We ran r2SCAN on diffusion of the Al self-interstitial along the Σ3 (112)[1-10] symmetric tilt grain boundary in L12 Al3Sc (remark: not checked against measurements) and found that its segregation energy referenced to the identical defect in bulk Al3Sc (negative values favor segregation) is -2.15 eV.